First-principles data

- gaseous HfCpCl, name: chloro(cyclopentadienyl)hafnium: PBE0-D3(BJ)//ωB97X-D3(BJ) (remark: not checked against measurements; a ground state's spin is unsure) ionization energy without geometry relaxation 6.72 eV, adiabatic ionization energy 6.43 eV, EA_v 0.59 eV, EA_adiab 0.62 eV
- gaseous ZnClBr, name: bromochlorozinc: r2SCAN-D4//ωB97X-D3(BJ) (remark: this method's mean absolute error is over its lab check's limit) ionization energy without geometry relaxation 10.61 eV